DFT results

2H-S$_2$Sn (P$\bar{3}$m1, trigonal), +0.8% axial strain in the [11$\bar{2}$0] direction by MGGAC -> computed band gap E$_g$ 2.20 eV [experiment: unstrained S2Sn (hexagonal, P-3m1): band gap 2.3 eV]